Calculated properties

With ωB97M-V/SMD//B3LYP-D4, we obtain for the formation of Hf(OH)3(OOH) and Hf(OH)4 from H2O2 and Hf(OH)3(OHf(OH)3) in an aqueous medium (1 molar in pure water, molecules treated as undissociated, explicit solvent omitted) (remark: checked against only a few measurements) a Gibbs energy of reaction at 25 °C of 2.9 kJ/mol and an electronic energy of reaction of 17.8 kJ/mol. With DLPNO-CCSD(T)/CBS//B3LYP-D4 plus ωB97M-V/SMD solvation, we obtain for the aqueous reaction HF + H8OSi4 (SMILES O[SiH]1[SiH2][SiH2][SiH2]1) → SiHF(OH)(SiH2SiH2SiH3) (1 molar in pure water, molecules treated as undissociated, explicit solvent omitted) (remark: checked against only a few measurements; the continuum hydrates HF too weakly) a Gibbs energy of reaction at 25 °C of -155.7 kJ/mol. Calculations on the HF + Ge(OH)2(GeH3)2 reaction yielding GeH4 + GeF(OH)2(GeH3) in water (1 molar in pure water, molecules treated as undissociated, explicit solvent omitted) with ωB97M-V/C-PCM//B3LYP-D4 (remark: checked against only a few measurements) yield a Gibbs energy of reaction at 25 °C of -55.9 kJ/mol. With ωB97M-V/SMD//B3LYP-D4, we obtain for the H2O2 + Ge(OH)(GeH3)2(SiH3) reaction yielding H2O + Ge(OH)(GeH3)(SiH3)(OGeH3) in water (1 molar in pure water, molecules treated as undissociated, explicit solvent omitted) (remark: checked against only a few measurements) a Gibbs energy of reaction at 25 °C of -362.1 kJ/mol and an electronic energy of reaction of -376.7 kJ/mol. Calculations on the HCl + Si(OH)(SiH3)3 reaction yielding SiCl(OH)(SiH3)2 + SiH4 in water (1 molar in pure water, molecules treated as undissociated, explicit solvent omitted) with PBE0-D3(BJ)/SMD//B3LYP-D4 (remark: checked against only a few measurements) yield a Gibbs energy of reaction at 25 °C of -89.3 kJ/mol. Calculations on the H2O + In(OH)2(NH2)(H2O) reaction yielding NH3 + In(OH)3(H2O) in water (1 molar in pure water, molecules treated as undissociated, explicit solvent omitted) with ωB97M-V/SMD//B3LYP-D4 (remark: checked against only a few measurements) yield a Gibbs energy of reaction at 25 °C of 33.6 kJ/mol and an electronic energy of reaction of 47.5 kJ/mol. Calculations on the formation of Si(OH)4 and GeF(OH)3 from HF and Si(OH)3(OGe(OH)3) in an aqueous medium (1 molar in pure water, molecules treated as undissociated, explicit solvent omitted) with LC-ωPBE-D3(BJ)/SMD//B3LYP-D4 (remark: checked against only a few measurements; the continuum hydrates HF too weakly) yield a Gibbs energy of reaction at 25 °C of -25.0 kJ/mol. Calculations on the HF + Si(OH)2(OSiH3)(CH2CH2CF3) reaction yielding SiH3(OH) + SiF(OH)2(CH2CH2CF3) in water (1 molar in pure water, molecules treated as undissociated, explicit solvent omitted) with PBE0-D3(BJ)/SMD//B3LYP-D4 (remark: checked against only a few measurements; the continuum hydrates HF too weakly) yield a Gibbs energy of reaction at 25 °C of -28.3 kJ/mol. With ωB97M-V/SMD//B3LYP-D4, we obtain for the conversion of In(OH)2(OInF2(H2O))(H2O) into InF3(H2O) and In(OH)3(H2O) by reaction with HF in water (1 molar in pure water, molecules treated as undissociated, explicit solvent omitted) (remark: checked against only a few measurements; the continuum hydrates HF too weakly) a Gibbs energy of reaction at 25 °C of 7.0 kJ/mol and an electronic energy of reaction of 27.7 kJ/mol. Calculations on the CH3C(O)OOH + SiH(SiH3)(OSiH3)2 reaction yielding CH3COOH + Si(OH)(SiH3)(OSiH3)2 in water (1 molar in pure water, molecules treated as undissociated, explicit solvent omitted) with LC-ωPBE-D3(BJ)/SMD//B3LYP-D4 (remark: checked against only a few measurements) yield a Gibbs energy of reaction at 25 °C of -453.3 kJ/mol. Calculations on the aqueous reaction HF + Si(OH)2(NH2)(OSiH3) → SiF(OH)2(NH2) + SiH3(OH) (undissociated molecules at 1 mol/L in pure water, no explicit solvent) with ωB97M-V/SMD//B3LYP-D4 (remark: checked against only a few measurements; the continuum hydrates HF too weakly) yield a Gibbs energy of reaction at 25 °C of -33.1 kJ/mol and an electronic energy of reaction of -26.9 kJ/mol. With DLPNO-CCSD(T)/CBS//B3LYP-D4 plus ωB97M-V/SMD solvation, we obtain for the aqueous reaction HCl + Ge(OH)3(SGeH3) → GeCl(OH)3 + SH(GeH3) (undissociated molecules at 1 mol/L in pure water, no explicit solvent) (remark: checked against only a few measurements) a Gibbs energy of reaction at 25 °C of -21.6 kJ/mol. Calculations on the aqueous reaction H3PO4 + Nb(O)(OH)2(ONb(O)(OH)2) → P(O)(OH)2(ONb(O)(OH)2) + Nb(O)(OH)3 (undissociated molecules at 1 mol/L in pure water, no explicit solvent) with ωB97M-V/SMD//B3LYP-D4 (remark: checked against only a few measurements) yield a Gibbs energy of reaction at 25 °C of -0.2 kJ/mol and an electronic energy of reaction of 1.9 kJ/mol. With PBE0-D3(BJ)/SMD//B3LYP-D4, we obtain for the SiF(NH2)3 + H2O reaction yielding NH3 + SiF(OH)(NH2)2 in water (1 molar in pure water, molecules treated as undissociated, explicit solvent omitted) (remark: checked against only a few measurements) a Gibbs energy of reaction at 25 °C of -45.3 kJ/mol. Calculations on the formation of Ta(O)(OH)2(NH2) and Ta(O)F(OH)2 from HF and Ta(O)(OH)2(NHTa(O)(OH)2) in an aqueous medium (1 molar in pure water, molecules treated as undissociated, explicit solvent omitted) with ωB97M-V/C-PCM//B3LYP-D4 (remark: checked against only a few measurements) yield a Gibbs energy of reaction at 25 °C of -56.4 kJ/mol. Calculations on the aqueous reaction H2O2 + GeH(OH)(SiH3)2 → H2O + Ge(OH)2(SiH3)2 (undissociated molecules at 1 mol/L in pure water, no explicit solvent) with r²SCAN-D4/SMD//B3LYP-D4 (remark: checked against only a few measurements) yield a Gibbs energy of reaction at 25 °C of -369.2 kJ/mol.